Computed values

Task: estimate the DFT (r2SCAN) result for tetragonal Al2Cu [I4/mcm] (C16-type, sheared along [001] on the (110) plane, remaining stresses relaxed to zero).
Answer: volume strain εV under 21% applied shear strain 2.2 % and volume strain εV under 22.8% applied shear strain 2.6 %

Q: What does DFT (r2SCAN) give for cubic BaF2 [Fm-3m] (CaF2-type, under pure shear stress on (001) along [100]) (remark: past the first instability in r2SCAN)?
A: The volume strain εV under 31.5% applied shear strain is 0.3 %, the volume strain εV under 35% applied shear strain is 0.1 %, the volume strain εV under 38.5% applied shear strain is -0.4 %, the volume strain εV under 42% applied shear strain is -1.1 % and the volume strain εV under 45.5% applied shear strain is -2.0 %.